| compound | symmetry | system | theory | remark | result |
|---|---|---|---|---|---|
| monoclinic NbFe$_{2}$Ni$_{8}$ | C2/m | - | PET-OMat-S (machine-learned potential) | - | G$_{H}$ 78.56 GPa; Young's modulus (Voigt–Reuss–Hill average) 207.1 GPa; Poisson's ratio ν$_{H}$ in the Hill approximation 0.318; polycrystalline P-wave velocity 5.790 km s⁻¹; S-wave velocity of the polycrystalline material 2.989 km s⁻¹; elastic Debye temperature θ$_{D}$ 440.5 K |
| rhombohedral Fe$_{3}$Si$_{2}$ | R-3m | - | MACE-MPA-0 (machine-learned potential) | - | G$_{H}$ 73.94 GPa; Young's modulus (Voigt–Reuss–Hill average) 189.2 GPa; single-crystal elastic constant C11 277.3 GPa; single-crystal elastic constant C12 133.9 GPa; single-crystal elastic constant C13 56.40 GPa; single-crystal elastic constant C33 254.2 GPa |
| tetragonal Y$_{2}$PdMn$_{3}$Ga$_{4}$ | P-4m2 | - | PET-OMat-S (machine-learned potential) | doubtful: it relaxed to a cell whose proportions differ from the given one's by over 8% | G$_{H}$ 25.13 GPa; Young's modulus (Voigt–Reuss–Hill average) 65.90 GPa; single-crystal elastic constant C11 76.43 GPa; single-crystal elastic constant C12 54.79 GPa; single-crystal elastic constant C13 46.18 GPa; single-crystal elastic constant C33 77.43 GPa |
| CuInGeS4 | I-4 | - | PBEsol | - | G$_{H}$ 21.70 GPa; Young's modulus (Voigt–Reuss–Hill average) 55.36 GPa; single-crystal elastic constant C11 59.74 GPa; single-crystal elastic constant C12 24.09 GPa; single-crystal elastic constant C13 36.18 GPa |
| Cs2RuF6 | P-3m1 | - | BLYP | - | G$_{H}$ 7.48 GPa; Young's modulus (Voigt–Reuss–Hill average) 20.01 GPa; single-crystal elastic constant C11 36.71 GPa; single-crystal elastic constant C12 17.91 GPa; single-crystal elastic constant C13 13.74 GPa; single-crystal elastic constant C33 25.75 GPa |
| trigonal Fe$_{3}$Pt$_{2}$ | P-3m1 | - | EAM (force field) | - | G$_{H}$ 44.67 GPa; Young's modulus (Voigt–Reuss–Hill average) 125.1 GPa; single-crystal elastic constant C11 291.0 GPa; single-crystal elastic constant C12 186.6 GPa; single-crystal elastic constant C13 155.4 GPa; single-crystal elastic constant C33 306.6 GPa |
| trigonal TiGe$_{2}$O$_{6}$ | P-31m | in the unit cell of ZrGe$_{2}$O$_{6}$ | MACE-MPA-0 (machine-learned potential) | - | G$_{H}$ 90.09 GPa; Young's modulus (Voigt–Reuss–Hill average) 220.3 GPa; single-crystal elastic constant C11 273.5 GPa; single-crystal elastic constant C12 108.9 GPa; single-crystal elastic constant C13 54.57 GPa; single-crystal elastic constant C33 224.9 GPa |
| monoclinic Na$_{2}$AuGaF$_{6}$ | C2/m | - | PBEsol | - | G$_{H}$ 14.76 GPa; Young's modulus (Voigt–Reuss–Hill average) 38.80 GPa; Poisson's ratio ν$_{H}$ in the Hill approximation 0.314; polycrystalline P-wave velocity 3.352 km s⁻¹; S-wave velocity of the polycrystalline material 1.744 km s⁻¹ |
| Co8Pt | I4/mmm | - | MACE-MPA-0 (machine-learned potential) | - | G$_{H}$ 110.7 GPa; Young's modulus (Voigt–Reuss–Hill average) 282.4 GPa; single-crystal elastic constant C11 378.6 GPa; single-crystal elastic constant C12 93.93 GPa; single-crystal elastic constant C13 157.7 GPa; single-crystal elastic constant C33 306.6 GPa |
| hexagonal CaNiSi$_{2}$ | P6$_{3}$/mmc | - | PET-OMat-S (machine-learned potential) | - | G$_{H}$ 41.51 GPa; Young's modulus (Voigt–Reuss–Hill average) 105.7 GPa; total-energy difference E − E_Cmcm 24.83 meV per atom; Poisson's ratio ν$_{H}$ in the Hill approximation 0.274; polycrystalline P-wave velocity 6.031 km s⁻¹; S-wave velocity of the polycrystalline material 3.366 km s⁻¹ |
| rhombohedral Sc$_{2}$SbBi | R-3m | - | PET-OMat-S (machine-learned potential) | - | G$_{H}$ 28.61 GPa; Young's modulus (Voigt–Reuss–Hill average) 73.99 GPa; single-crystal elastic constant C11 95.65 GPa; single-crystal elastic constant C12 35.76 GPa; single-crystal elastic constant C13 47.43 GPa; single-crystal elastic constant C33 84.14 GPa |
| monoclinic PdCo$_{6}$ | C2/m | - | EAM (force field) | - | G$_{H}$ 53.94 GPa; Young's modulus (Voigt–Reuss–Hill average) 146.7 GPa; Poisson's ratio ν$_{H}$ in the Hill approximation 0.360; polycrystalline P-wave velocity 5.166 km s⁻¹; S-wave velocity of the polycrystalline material 2.416 km s⁻¹; elastic Debye temperature θ$_{D}$ 355.6 K |